Relaxed structures from a DFT study of these cases:
- C on O's site with added H near the interface of amorphous SiO2 on amorphous InGaZnO4
- C on O's site near the interface of amorphous SiO2 on amorphous InGaZnO4

They can include metastable forms and reference structures, such as a clean host or a free molecule. Learned potentials proposed many of the starting structures, and made any amorphous part.

A periodic cell (CGa20In20O149Si35Zn20, charge +2), relaxed in r2SCAN:
245
Lattice="11 0 0 0 11 0 0 0 26.3236" pbc="T T T"
O 6.893 4.537 0.044
Si 9.331 10.09 0.103
O 7.634 9.975 0.161
O 4.69 10.265 0.216
O 6.719 1.893 0.417
O 9.774 0.554 0.48
O 1.561 7.466 0.524
Zn 8.832 2.144 0.616
O 4.639 3.767 0.592
Zn 0.481 5.784 0.569
Ga 6.286 0.154 0.721
O 2.136 2.514 0.73
O 2.003 10.407 0.802
In 5.434 5.807 0.95
O 9.585 6.005 1.043
O 6.706 7.458 1.175
O 10.014 9.038 1.164
Zn 3.016 3.9 1.946
Ga 0.91 8.774 1.857
In 8.694 7.569 1.952
In 1.837 1.028 2.173
O 9.07 3.23 2.192
O 1.085 4.761 2.209
Zn 4.581 9.453 2.55
O 6.081 10.853 2.497
O 4.314 5.449 2.688
O 2.66 8.5 2.803
Ga 10.695 3.662 2.873
O 10.934 7.529 3.103
O 0.696 10.303 3.146
O 6.037 2.913 3.18
O 3.485 10.981 3.251
O 0.501 2.1 3.409
O 3.177 2.588 3.414
Zn 7.877 2.511 3.482
Zn 3.659 7.056 3.682
O 8.19 8.591 3.716
Ga 5.569 4.572 3.79
In 5.009 1.267 3.937
O 7.034 5.697 3.93
Zn 0.815 5.961 3.857
Zn 7.388 10.327 3.868
O 5.117 8.313 4.127
Ga 2.244 9.887 4.106
O 8.566 0.854 4.262
O 10.342 4.601 4.504
In 10.647 0.637 4.665
Zn 6.801 7.482 4.785
In 9.994 8.23 4.832
O 2.42 6.211 4.927
Ga 2.52 2.276 5.107
O 6.123 10.974 5.256
O 1.777 0.605 5.364
In 8.398 5.021 5.4
O 4.783 4.668 5.457
O 7.304 3.216 5.614
O 2.683 9.068 5.666
Zn 4.98 9.397 5.844
O 10.691 9.869 5.822
O 4.243 1.986 5.873
O 8.628 7.033 5.942
O 1.841 3.619 6.232
Ga 3.139 4.997 6.235
O 0.237 7.04 6.16
O 10.134 1.883 6.332
Zn 10.847 3.684 6.274
In 7.911 1.266 6.351
Ga 1.964 7.566 6.449
Ga 5.623 3.526 6.698
O 6.153 7.961 6.761
In 1.921 10.531 7.195
O 9.451 4.813 7.334
O 3.189 6.463 7.382
O 8.149 10.447 7.35
Ga 4.456 1 7.543
Ga 10.011 6.678 7.522
O 4.231 10.179 7.512
O 6.088 1.848 7.594
Zn 10.002 9.87 7.645
O 6.523 4.937 7.688
Ga 7.493 8.756 7.742
O 3.966 3.949 7.906
Zn 5.339 6.614 7.974
O 2.721 1.284 8.162
O 1.654 8.641 8.16
O 9.194 8.155 8.349
Zn 10.352 1.703 8.358
O 8.451 2.212 8.4
O 0.291 0.007 8.51
Ga 2.408 3.045 8.479
Ga 7.948 4.035 8.557
O 0.582 3.261 8.803
O 0.377 6.204 8.846
In 2.348 6.973 9.34
Ga 6.742 1.498 9.366
O 6.779 9.079 9.435
O 4.423 7.615 9.46
Ga 10.777 4.694 9.643
In 4.717 9.637 9.601
O 4.991 0.726 9.688
Zn 4.899 4.191 9.791
O 6.637 3.301 9.928
Zn 0.998 9.615 9.909
O 8.959 4.726 9.977
O 3.145 3.048 10.277
O 3.496 5.599 10.569
O 6.3 5.97 10.611
In 8.325 9.697 10.605
O 2.845 10.146 10.75
O 7.617 0.677 10.764
O 10.341 10.085 10.875
In 3.227 1.14 10.998
O 1.502 7.978 11.056
O 9.798 2.188 11.284
Ga 7.957 5.666 11.266
Ga 4.82 6.761 11.279
O 0.497 4.901 11.407
Zn 2.454 4.327 11.536
O 9.123 7.007 11.675
Ga 10.652 0.63 11.816
In 7.805 2.599 11.756
O 4.738 8.48 12.048
O 1.26 1.572 12.071
In 0.2 6.887 12.202
O 5.774 2.477 12.347
Zn 10.943 3.309 12.301
O 7.545 9.437 12.54
O 7.756 4.504 12.695
In 2.722 8.885 12.717
O 3.657 1.112 13.102
O 4.569 5.717 13.133
Zn 8.512 7.93 13.279
O 2.135 6.791 13.406
O 9.984 10.906 13.438
Zn 7.971 0.101 13.501
Si 5.183 1.534 13.55
O 2.482 4.132 13.453
Ga 5.753 9.241 13.454
O 10.419 8.228 13.623
O 6.001 0.118 13.67
O 1.378 10.004 13.808
O 8.32 1.955 13.915
In 5.993 4.238 13.865
Si 3.114 5.589 13.929
In 1.999 2.058 14.071
O 10.889 2.835 14.142
Si 10.849 9.695 14.168
O 6.792 7.915 14.354
O 4.133 9.201 14.534
O 9.174 6.128 14.675
O 5.186 2.551 14.787
Si 9.549 2.321 14.904
O 6.4 5.463 15.48
O 3.387 5.594 15.527
Si 6.791 6.988 15.673
O 10.271 9.689 15.699
O 9.038 3.609 15.799
C 8.517 6.358 15.803
Si 9.68 5.028 15.946
O 9.956 1.234 16.015
O 2.144 2.305 16.032
Si 4.035 9.801 16.063
O 0.206 5.324 16.214
O 5.432 10.569 16.33
O 2.792 10.804 16.275
O 7.947 10.695 16.631
Si 9.566 10.799 16.652
Si 3.658 5.082 17.049
O 6.298 7.719 16.981
Si 2.53 1.189 17.112
O 4.651 3.835 17.082
O 3.909 8.656 17.204
Si 6.545 0.164 17.326
O 6.408 1.777 17.423
O 2.229 4.737 17.753
Si 0.752 5.341 17.765
Si 4.976 7.687 17.939
O 3.856 1.528 17.986
Si 5.093 2.57 17.97
O 4.343 6.221 17.967
O 10.106 10.64 18.15
O 1.34 1.013 18.178
O 0.707 6.884 18.251
O 10.625 4.459 18.537
O 6.386 10.584 18.83
Si 0.025 0.66 19.016
O 10.106 1.975 19.275
O 5.577 8.155 19.367
O 5.439 3.104 19.461
Si 1.188 7.323 19.738
O 2.634 8.052 19.689
Si 10.365 3.465 19.818
Si 5.773 9.659 19.998
O 3.15 3.967 20.437
O 0.44 10.977 20.401
O 0.159 8.343 20.454
O 4.256 10.002 20.473
O 1.318 5.939 20.552
O 0.693 3.424 20.719
Si 4.732 3.842 20.701
O 9.122 4.012 20.707
O 5.262 5.364 20.897
Si 3.311 8.79 20.983
Si 1.803 4.508 21.117
Si 0.59 9.668 21.318
O 6.664 9.757 21.329
O 4.059 7.637 21.843
O 2.112 9.452 21.83
O 4.964 3.001 22.055
Si 5.034 6.383 22.134
Si 8.823 3.914 22.301
O 6.494 6.952 22.469
O 7.54 2.984 22.565
O 10.717 9.866 22.631
O 1.961 4.696 22.702
O 6.012 0.817 22.94
O 8.901 8.023 22.875
Si 6.678 10.347 22.86
Si 6.096 2.415 23.038
O 10.166 3.384 23.021
O 8.554 5.378 22.994
Si 7.88 6.841 23.244
O 8.252 10.578 23.191
O 4.415 5.519 23.384
Si 9.397 9.476 23.425
Si 2.954 5.02 23.924
O 5.986 9.359 23.915
O 5.77 2.906 24.548
Si 10.573 3.405 24.593
O 0.738 2.31 24.825
O 2.983 3.648 24.796
O 2.392 6.301 24.757
O 7.617 6.878 24.856
O 9.743 9.447 24.995
O 2.846 9.056 25.098
O 2.999 0.888 25.171
O 10.914 4.896 25.187
O 9.134 3.148 25.341
Si 2.244 2.336 25.437
In 8.727 5.238 25.694
Si 2.773 7.545 25.727
In 6.232 8.406 25.668
Si 3.12 10.438 25.937
Si 5.944 3.216 26.121
O 4.329 7.272 26.223

A periodic cell (CGa20In20O149Si35Zn20, charge +4), relaxed in r2SCAN:
245
Lattice="11 0 0 0 11 0 0 0 26.3236" pbc="T T T"
Si 9.326 10.157 0.17
O 7.651 10.107 0.261
O 6.667 1.92 0.409
O 4.551 10.316 0.403
O 4.566 3.753 0.635
Zn 0.46 5.771 0.569
O 1.572 7.433 0.57
O 9.876 0.605 0.695
Zn 8.683 2.167 0.703
O 1.764 10.356 0.726
Ga 6.214 0.2 0.789
O 1.92 2.471 0.758
In 5.43 5.813 0.945
O 9.565 5.95 1.135
O 9.99 9.03 1.146
O 6.768 7.439 1.21
In 0.826 0.971 1.701
Ga 0.832 8.77 1.836
Zn 2.897 3.841 1.871
In 8.718 7.561 2.05
O 9.112 3.106 2.311
O 1.028 4.831 2.257
Zn 4.373 9.73 2.452
O 6.048 0.035 2.581
O 4.333 5.632 2.674
O 2.447 8.697 2.821
Ga 10.625 3.814 2.984
O 3.322 0.257 3.144
O 0.465 10.46 3.135
O 6.062 3.108 3.169
O 10.764 7.615 3.157
O 0.59 2.266 3.525
Zn 3.486 7.195 3.481
O 3.352 3.142 3.575
Zn 7.838 2.675 3.672
In 4.865 1.51 3.784
Ga 5.464 4.701 3.822
O 8.106 8.685 3.8
Zn 0.689 6.074 3.885
O 4.953 8.464 3.86
O 7.039 5.789 4.028
Zn 7.236 10.457 4.04
Ga 2.121 10.189 4.053
O 8.481 0.934 4.374
Zn 6.549 7.596 4.469
O 10.199 4.765 4.579
In 10.58 0.739 4.728
Ga 2.243 2.439 4.804
O 2.346 6.345 4.838
In 9.889 8.358 4.932
O 5.733 0.106 5.299
O 1.799 0.744 5.371
O 4.842 4.991 5.553
O 2.631 9.195 5.565
Zn 4.747 9.334 5.646
O 7.292 3.297 5.657
In 8.198 5.25 5.691
O 4.3 2.3 5.79
O 10.864 9.933 5.777
Ga 3.062 5.075 6.054
O 1.808 3.693 6.184
O 0.179 7.123 6.185
O 10.14 2.039 6.339
Zn 10.807 3.883 6.312
O 8.601 7.31 6.375
Ga 1.917 7.688 6.376
In 7.993 1.418 6.467
O 6.054 8.007 6.473
Ga 5.564 3.575 6.678
O 8.258 10.341 6.819
Ga 4.712 0.892 6.896
In 2.016 10.639 7.2
O 3.097 6.488 7.292
O 9.445 4.942 7.433
Ga 7.564 8.701 7.406
O 4.22 10.199 7.387
Zn 5.221 6.577 7.513
Zn 10.056 10.015 7.534
O 6.137 1.79 7.659
O 6.615 4.972 7.652
Ga 10.095 6.838 7.694
O 4.02 4.046 7.885
O 1.686 8.679 8.116
O 3.005 1.301 8.168
Zn 10.444 1.81 8.33
Ga 2.495 3.041 8.329
O 0.348 0.118 8.421
O 8.516 2.241 8.489
Ga 8.017 4.098 8.647
O 9.384 8.421 8.57
O 0.675 3.303 8.737
O 0.427 6.23 8.895
O 4.521 7.683 9.146
O 6.9 9.356 9.051
In 2.41 6.993 9.3
In 4.83 9.72 9.326
Ga 6.77 1.482 9.456
Zn 4.898 4.066 9.679
Ga 10.93 4.682 9.738
Zn 0.975 9.591 9.799
O 6.668 3.344 9.948
O 5.226 0.606 10.038
O 9.075 4.684 10.113
In 8.59 9.663 10.236
O 3.196 3.09 10.252
O 2.831 10.118 10.441
O 3.94 5.646 10.561
O 6.943 6.744 10.632
In 3.276 1.109 10.658
Ga 5.201 6.972 10.732
O 7.889 0.717 10.825
O 10.522 10.303 10.847
O 1.558 7.932 11.057
O 0.95 4.898 11.277
Ga 8.103 5.66 11.45
O 9.983 2.447 11.63
Zn 2.813 4.434 11.606
Ga 10.81 0.813 11.838
In 7.893 2.682 11.764
O 4.856 8.473 11.863
O 8.008 9.24 12.204
O 1.449 1.697 12.297
O 5.767 2.204 12.328
O 9.43 6.554 12.259
In 2.839 9.055 12.398
In 0.505 6.772 12.46
Zn 0.328 3.476 12.557
O 7.26 4.478 12.609
O 3.825 0.247 12.701
Ga 6.271 9.105 12.802
Zn 8.205 0.075 13.011
Si 5.186 1.01 13.275
O 10.152 0.034 13.428
O 3.557 4.519 13.409
O 2.546 7.049 13.418
Zn 8.755 7.838 13.488
O 6.25 10.805 13.498
In 5.553 3.8 13.801
O 0.42 5.117 13.758
O 10.616 8.325 13.775
O 1.541 10.101 13.827
O 8.123 1.837 13.87
In 2.414 1.114 14.122
Si 3.411 5.954 14.229
O 6.911 8.068 14.24
Si 10.958 9.835 14.227
O 5.035 6.32 14.287
O 4.593 1.893 14.506
O 10.435 3.077 14.689
Si 10.575 4.68 15.024
O 4.422 8.739 15.008
Si 8.996 2.386 15.097
O 8.921 5.114 15.138
Si 5.636 7.593 15.13
C 8.101 4.094 15.33
O 6.884 4.311 15.408
O 10.368 10.024 15.733
O 1.93 2.013 15.839
O 3.05 5.734 15.785
O 9.385 1.43 16.309
O 0.167 5.267 16.343
O 2.794 10.644 16.284
Si 4.079 9.662 16.364
O 5.388 10.556 16.485
O 6.004 7.34 16.666
O 7.861 10.513 16.821
Si 9.437 10.86 16.777
O 4.504 3.81 16.919
Si 2.419 1.095 17.071
Si 3.491 5.052 17.207
O 6.326 1.776 17.423
Si 6.509 0.146 17.47
O 3.935 8.622 17.576
O 3.745 1.532 17.882
Si 4.976 2.58 17.898
O 2.11 4.621 17.931
Si 0.604 5.233 17.886
Si 5.039 7.497 18.003
O 1.248 0.976 18.144
O 4.291 6.085 18.169
O 10.049 10.617 18.232
O 0.567 6.769 18.389
O 10.549 4.304 18.654
O 6.314 10.641 18.988
Si 0.006 0.599 19.093
O 5.872 8.042 19.278
O 5.242 3.183 19.369
O 10.066 1.861 19.45
O 2.53 7.816 19.824
Si 1.028 7.216 19.874
Si 10.324 3.365 19.953
Si 5.795 9.519 20.03
O 4.234 9.73 20.404
O 0.576 10.908 20.41
O 3.092 4.161 20.531
O 0.074 8.332 20.547
Si 4.661 3.869 20.708
O 0.67 3.317 20.842
O 9.059 3.939 20.793
O 1.026 5.873 20.762
O 5.371 5.302 20.995
Si 3.264 8.609 21.037
Si 1.692 4.487 21.24
Si 0.611 9.63 21.379
O 6.597 9.626 21.417
O 4.058 7.511 21.918
O 2.118 9.338 21.902
O 4.87 2.92 21.993
Si 5.064 6.295 22.236
Si 8.74 3.91 22.374
O 6.475 6.94 22.645
O 7.412 3.059 22.676
O 10.73 9.934 22.67
O 1.89 4.628 22.825
O 5.958 0.794 22.892
Si 6.65 10.34 22.889
Si 5.98 2.39 23.034
O 8.575 5.403 23.047
O 8.906 8.082 22.962
O 10.06 3.326 23.094
O 8.227 10.63 23.15
Si 7.919 6.865 23.318
Si 9.392 9.566 23.44
O 4.404 5.404 23.45
Si 2.923 4.984 23.992
O 6.006 9.441 24.059
O 5.581 2.813 24.555
Si 10.511 3.366 24.641
O 0.665 2.246 24.831
O 2.402 6.292 24.805
O 2.911 3.637 24.909
O 7.713 6.916 24.942
O 9.731 9.67 25.02
O 2.847 9.051 25.143
O 2.937 0.882 25.234
O 10.874 4.856 25.228
O 9.101 3.112 25.446
Si 2.158 2.315 25.461
In 6.308 8.389 25.725
In 8.703 5.221 25.763
Si 2.787 7.537 25.765
Si 3.017 10.434 25.994
Si 5.833 3.21 26.094
O 4.354 7.299 26.245
O 6.792 4.539 26.26

A periodic cell (CGa20In20O149Si35Zn20, charge +4), relaxed in r2SCAN:
245
Lattice="11 0 0 0 11 0 0 0 26.3236" pbc="T T T"
Si 9.293 10.137 0.111
O 7.597 10.007 0.208
O 4.568 10.319 0.387
O 6.665 1.927 0.471
O 1.533 7.492 0.548
O 9.743 0.576 0.578
O 4.58 3.794 0.616
Zn 0.456 5.816 0.551
Zn 8.776 2.16 0.676
O 1.99 2.574 0.718
Ga 6.251 0.182 0.758
O 1.852 10.416 0.777
In 5.417 5.818 0.955
O 9.577 5.983 1.131
O 9.978 9.04 1.133
O 6.749 7.427 1.222
Ga 0.816 8.883 1.796
Zn 2.947 3.984 1.864
In 8.719 7.587 2.042
In 1.668 1.096 2.113
O 9.085 3.211 2.268
O 1.049 4.863 2.263
Zn 4.41 9.601 2.389
O 6.047 10.988 2.557
O 4.282 5.543 2.701
O 2.404 8.598 2.841
Ga 10.646 3.801 2.945
O 0.553 10.494 3.121
O 3.342 0.078 3.159
O 6.023 3.103 3.218
O 10.732 7.636 3.185
O 3.15 2.691 3.295
Zn 3.468 7.134 3.538
O 0.556 2.295 3.597
Zn 7.829 2.656 3.568
In 4.881 1.433 3.742
Ga 5.527 4.733 3.848
O 8.092 8.704 3.81
Zn 0.71 6.107 3.86
O 4.934 8.417 3.884
O 7.052 5.821 3.995
Zn 7.246 10.464 4.022
Ga 2.102 10.028 4.109
O 8.456 0.969 4.359
Zn 6.569 7.617 4.513
O 10.21 4.773 4.561
In 10.573 0.737 4.669
Ga 2.333 2.419 4.913
O 2.332 6.321 4.916
In 9.879 8.36 4.948
O 5.726 0.127 5.296
O 1.827 0.695 5.352
O 4.819 4.974 5.546
In 8.311 5.241 5.566
O 2.643 9.137 5.628
O 4.249 2.325 5.698
O 7.275 3.368 5.708
Zn 4.764 9.347 5.659
O 10.86 9.949 5.776
O 1.77 3.726 6.108
Ga 3.066 5.057 6.178
O 0.164 7.147 6.244
O 10.119 2.01 6.338
Zn 10.806 3.834 6.264
O 8.578 7.278 6.328
In 7.954 1.435 6.444
Ga 1.911 7.649 6.426
O 6.05 8.015 6.504
Ga 5.562 3.606 6.688
O 8.246 10.355 6.808
Ga 4.623 0.946 6.896
In 1.974 10.63 7.193
O 9.395 4.93 7.429
O 3.122 6.511 7.362
Ga 7.556 8.72 7.418
O 4.222 10.215 7.376
Zn 10.04 10.035 7.537
Zn 5.234 6.646 7.617
O 6.066 1.836 7.653
Ga 10.051 6.816 7.705
O 6.445 4.956 7.836
O 3.911 4.031 7.854
O 3.001 1.295 8.051
O 1.695 8.705 8.189
Zn 10.41 1.812 8.327
O 0.328 0.121 8.457
O 8.467 2.237 8.466
Ga 2.509 2.969 8.494
O 9.304 8.407 8.525
Ga 7.993 4.107 8.637
O 0.682 3.275 8.766
O 0.399 6.224 8.919
O 6.856 9.394 9.052
O 4.472 7.776 9.222
In 2.389 6.987 9.341
In 4.78 9.806 9.331
Ga 6.757 1.506 9.468
Zn 4.958 4.181 9.593
Ga 10.941 4.662 9.748
Zn 1.038 9.631 9.853
O 6.683 3.354 9.988
O 5.211 0.65 10.089
O 9.084 4.652 10.118
In 8.549 9.629 10.231
O 3.273 3.062 10.292
O 3.923 5.683 10.546
O 6.852 6.627 10.503
O 2.856 10.183 10.685
O 7.892 0.733 10.829
Ga 5.166 7.04 10.779
O 10.487 10.201 10.842
In 3.404 1.16 11.036
O 1.557 7.896 11.098
O 0.993 4.86 11.299
Ga 8.131 5.735 11.37
O 9.992 2.395 11.479
Zn 2.89 4.433 11.629
Ga 10.771 0.752 11.746
In 7.916 2.756 11.748
O 9.409 6.878 11.886
O 4.832 8.469 12
O 1.429 1.583 12.203
O 7.897 9.319 12.195
O 5.824 2.339 12.385
In 0.433 6.717 12.438
Zn 0.266 3.432 12.468
In 2.788 8.923 12.488
O 7.453 4.606 12.688
Zn 8.196 0.16 12.938
Ga 6.199 9.255 12.906
O 3.865 0.682 13.114
Zn 8.724 7.921 13.34
O 3.641 4.479 13.42
O 10.177 10.994 13.407
O 2.493 6.936 13.482
Si 5.349 1.29 13.553
O 10.865 5.11 13.636
O 6.282 10.941 13.585
O 10.591 8.262 13.747
O 8.329 1.917 13.801
In 5.821 4.015 13.9
O 1.528 10.036 13.873
In 2.075 1.119 14.16
O 6.907 8.11 14.246
Si 10.926 9.761 14.211
Si 3.435 5.875 14.258
O 5.06 6.32 14.306
O 10.953 2.766 14.48
O 5.307 2.227 14.849
Si 9.371 2.309 14.95
Si 10.599 4.384 15.02
O 4.414 8.763 14.993
Si 5.634 7.632 15.127
O 9.086 3.876 15.391
O 10.348 9.902 15.717
O 3.112 5.647 15.814
O 2.238 2.085 15.878
C 6.839 4.588 16.084
O 9.586 1.348 16.195
O 0.262 5.16 16.217
O 2.788 10.634 16.328
Si 4.087 9.678 16.372
O 5.402 10.569 16.483
O 5.997 7.355 16.659
Si 9.479 10.819 16.746
O 7.889 10.561 16.796
Si 2.506 1.092 17.122
O 4.495 3.754 17.077
O 7.199 4.784 17.126
Si 3.489 5.007 17.273
Si 6.536 0.144 17.479
O 6.362 1.764 17.527
O 3.945 8.617 17.561
Si 0.578 5.21 17.808
O 3.796 1.437 18.023
Si 5.001 2.519 18.026
O 2.086 4.618 17.962
Si 5.034 7.493 18.011
O 1.235 1.036 18.079
O 4.301 6.077 18.18
O 10.091 10.598 18.202
O 0.525 6.76 18.28
O 10.508 4.303 18.581
O 6.346 10.581 18.973
Si 0.021 0.614 19.056
O 5.865 8.015 19.288
O 10.066 1.862 19.41
O 5.282 3.111 19.49
O 2.491 7.839 19.725
Si 0.991 7.227 19.767
Si 10.309 3.376 19.9
Si 5.781 9.5 20.031
O 0.037 8.345 20.44
O 4.21 9.722 20.355
O 0.606 10.916 20.363
O 3.099 4.163 20.533
O 1.018 5.889 20.661
O 0.663 3.349 20.782
Si 4.657 3.853 20.775
O 9.048 3.931 20.752
O 5.385 5.284 21.009
Si 3.224 8.598 20.965
Si 1.679 4.521 21.197
Si 0.574 9.62 21.315
O 6.557 9.624 21.423
O 4.021 7.49 21.827
O 2.073 9.298 21.847
O 4.825 2.938 22.086
Si 5.044 6.311 22.213
Si 8.726 3.896 22.336
O 7.412 3.015 22.623
O 6.438 6.979 22.629
O 10.671 9.921 22.59
O 1.86 4.715 22.781
O 5.933 0.788 22.908
O 8.885 8.046 22.9
Si 6.609 10.324 22.904
O 8.516 5.386 22.987
Si 5.986 2.381 23.058
O 10.06 3.353 23.063
O 8.188 10.588 23.173
Si 7.889 6.848 23.283
O 4.381 5.45 23.439
Si 9.364 9.521 23.409
Si 2.901 5.01 23.964
O 5.933 9.423 24.049
O 5.65 2.822 24.585
Si 10.505 3.393 24.617
O 0.667 2.285 24.803
O 2.924 3.637 24.829
O 2.393 6.298 24.823
O 7.692 6.897 24.911
O 9.709 9.554 24.986
O 2.833 9.069 25.129
O 2.942 0.9 25.219
O 10.871 4.883 25.213
Si 2.157 2.338 25.432
O 9.085 3.151 25.408
In 6.3 8.369 25.708
In 8.708 5.236 25.774
Si 2.763 7.56 25.766
Si 3.036 10.451 25.971
Si 5.871 3.219 26.125
O 6.82 4.55 26.318
O 4.321 7.322 26.29

A periodic cell (CGa20In20O149Si35Zn20, charge +4), relaxed in r2SCAN:
245
Lattice="11 0 0 0 11 0 0 0 26.3236" pbc="T T T"
Si 9.215 10.097 0.19
O 7.547 10.036 0.272
O 6.575 1.875 0.384
O 4.469 10.273 0.376
Zn 0.397 5.708 0.531
O 4.476 3.688 0.645
O 1.476 7.392 0.56
Ga 6.131 0.157 0.748
O 9.745 0.56 0.689
Zn 8.576 2.143 0.714
O 1.863 2.393 0.731
O 1.678 10.312 0.699
In 5.344 5.746 0.928
O 9.504 5.921 1.086
O 6.68 7.379 1.227
O 9.896 9.006 1.192
In 0.694 0.905 1.644
Ga 0.756 8.711 1.832
Zn 2.789 3.705 1.911
In 8.65 7.493 2.039
O 0.964 4.758 2.221
O 8.944 3.192 2.263
Zn 4.331 9.657 2.376
O 6.027 10.978 2.546
O 4.319 5.556 2.699
O 2.408 8.638 2.763
Ga 10.537 3.738 2.926
O 3.319 0.189 3.11
O 10.714 7.543 3.144
O 0.431 10.357 3.139
O 6.02 3.026 3.171
O 0.385 2.137 3.342
Zn 3.434 7.132 3.386
O 3.29 3.063 3.634
In 4.856 1.42 3.737
Zn 7.816 2.641 3.691
Ga 5.446 4.618 3.833
Zn 0.64 5.988 3.842
O 4.895 8.409 3.777
O 8.065 8.62 3.816
O 7.021 5.712 4.029
Ga 2.106 10.14 3.981
Zn 7.236 10.414 3.985
Zn 6.464 7.509 4.33
O 8.473 0.88 4.394
O 10.19 4.687 4.558
In 10.604 0.707 4.707
O 2.316 6.305 4.776
In 9.895 8.338 4.911
Ga 2.506 2.366 5.094
O 5.714 10.994 5.254
O 1.771 0.718 5.374
O 2.597 9.186 5.508
O 7.315 3.253 5.633
O 4.823 4.85 5.577
Zn 4.668 9.234 5.574
In 8.172 5.232 5.712
O 4.299 2.163 5.845
O 10.747 9.929 5.848
Ga 3.049 5.109 6.006
O 0.178 7.063 6.125
O 1.883 3.679 6.319
Zn 10.841 3.833 6.257
Ga 1.907 7.664 6.309
O 10.236 1.985 6.357
O 8.617 7.326 6.426
O 5.92 7.839 6.365
In 8.091 1.407 6.461
Ga 5.609 3.512 6.748
Ga 4.871 0.729 6.88
O 8.136 10.312 6.973
O 3.117 6.501 7.238
Ga 7.414 8.614 7.163
In 1.989 10.605 7.19
O 9.501 4.908 7.379
O 4.274 10.079 7.384
O 6.207 1.775 7.614
O 6.728 4.952 7.606
Zn 5.203 6.409 7.585
Zn 9.935 9.895 7.638
Ga 10.204 6.73 7.689
O 4.173 4.014 8.032
O 1.657 8.668 7.994
O 2.995 1.24 8.172
Zn 10.538 1.764 8.37
O 8.612 2.235 8.431
Ga 2.589 3.031 8.409
O 0.265 10.985 8.5
Ga 8.129 4.092 8.634
O 9.757 8.249 8.744
O 0.582 6.045 8.804
O 0.773 3.198 8.886
O 6.939 8.746 8.947
In 2.314 7.137 9.255
In 5.028 9.441 9.262
Ga 6.967 1.44 9.428
O 4.464 7.218 9.371
Zn 5.02 3.872 9.846
Zn 1.062 9.761 9.843
O 5.486 0.421 9.875
O 6.85 3.307 9.929
Ga 0.097 4.61 9.883
O 9.202 4.746 10.078
O 3.223 9.799 10.182
O 3.283 2.957 10.286
In 8.468 8.318 10.342
In 3.417 0.879 10.391
O 8.182 0.901 10.772
O 7.098 6.737 10.801
Ga 5.29 6.797 10.984
O 1.499 8.163 10.992
O 1.337 0.21 11.124
O 1.175 5.117 11.319
O 4.752 5.107 11.38
Ga 8.377 5.657 11.535
O 10.304 2.839 11.611
In 8.143 2.756 11.713
Zn 2.826 4.099 11.797
O 9.585 6.992 11.78
O 4.957 8.413 11.903
Ga 0.436 1.46 11.957
O 8.034 9.222 12.167
O 5.799 2.324 12.331
In 2.927 9.275 12.309
Zn 8.096 0.114 12.525
O 3.852 0.347 12.482
In 0.609 7.015 12.461
O 7.571 4.495 12.642
O 1.744 2.506 12.808
Zn 0.416 3.95 12.871
Ga 6.312 9.123 12.878
Si 5.174 1.081 13.191
In 5.54 4.212 13.246
O 6.263 10.883 13.331
O 2.619 7.221 13.364
O 10.616 8.857 13.4
O 8.345 1.708 13.65
O 3.452 4.591 13.61
O 10.685 0.778 13.728
Zn 8.903 7.83 13.708
O 0.426 5.545 13.923
O 1.735 10.274 13.933
O 5.054 6.422 14.241
Si 0.132 10.145 14.225
In 2.57 1.313 14.325
Si 3.392 6.096 14.255
O 6.92 8.208 14.357
O 4.579 1.731 14.532
O 10.045 3.523 14.506
O 8.928 6.108 14.536
Si 9.648 1.938 14.567
Si 10.167 5.199 14.914
O 4.399 8.783 15.085
Si 5.631 7.665 15.175
C 6.67 4.101 15.341
O 10.322 10.054 15.629
O 3.072 5.984 15.833
O 1.739 1.933 16.049
O 9.639 1.481 16.094
O 7.368 4.141 16.213
O 10.683 5.319 16.397
Si 4.061 9.682 16.457
O 2.756 10.629 16.478
O 5.382 10.565 16.548
O 5.953 7.264 16.692
Si 9.468 10.965 16.702
O 7.877 10.757 16.768
O 4.375 3.859 16.944
Si 3.378 5.135 17.204
Si 2.342 1.059 17.255
Si 6.498 0.228 17.487
O 6.237 1.841 17.46
O 3.943 8.614 17.642
O 1.923 4.711 17.764
Si 0.401 5.306 17.821
Si 4.888 2.64 17.931
O 3.693 1.57 17.972
Si 5.012 7.461 18.044
O 10.064 10.667 18.148
O 4.204 6.081 18.243
O 1.296 0.911 18.447
O 0.473 6.832 18.371
O 10.444 4.397 18.722
O 6.379 10.632 18.988
Si 10.89 0.621 19.164
O 5.886 8.015 19.291
O 9.949 1.913 19.375
O 5.214 3.251 19.383
O 2.475 7.84 19.812
Si 10.207 3.395 19.947
Si 0.976 7.228 19.854
Si 5.809 9.508 20.01
O 4.24 9.732 20.353
O 2.982 4.086 20.472
O 0.033 8.326 20.571
O 0.191 10.939 20.568
Si 4.559 3.878 20.709
O 0.993 5.874 20.726
O 8.937 3.929 20.808
O 0.544 3.314 20.852
O 5.208 5.334 21.007
Si 3.219 8.663 20.996
Si 1.602 4.466 21.201
Si 0.519 9.626 21.422
O 6.576 9.595 21.419
O 2.086 9.475 21.804
O 3.966 7.571 21.941
O 4.777 2.917 21.989
Si 4.943 6.326 22.25
Si 8.643 3.878 22.387
O 7.311 3.044 22.7
O 6.378 6.919 22.655
O 1.824 4.608 22.787
O 10.748 9.77 22.812
O 5.915 0.766 22.857
Si 6.627 10.318 22.883
Si 5.882 2.359 23.019
O 8.81 8.031 22.966
O 9.962 3.273 23.09
O 8.482 5.361 23.091
O 8.213 10.597 23.141
Si 7.818 6.828 23.33
O 4.304 5.424 23.468
Si 9.333 9.492 23.471
Si 2.828 4.953 23.978
O 5.984 9.44 24.073
O 5.455 2.75 24.544
Si 10.428 3.305 24.631
O 0.584 2.187 24.82
O 2.292 6.242 24.816
O 2.822 3.596 24.881
O 7.613 6.877 24.955
O 2.769 8.999 25.128
O 9.614 9.568 25.062
O 2.861 0.83 25.193
O 10.798 4.795 25.208
Si 2.085 2.265 25.434
O 9.023 3.056 25.445
In 8.618 5.163 25.738
In 6.225 8.339 25.725
Si 2.695 7.491 25.761
Si 2.929 10.392 25.964
Si 5.729 3.158 26.073
O 6.692 4.488 26.216
O 4.261 7.252 26.257
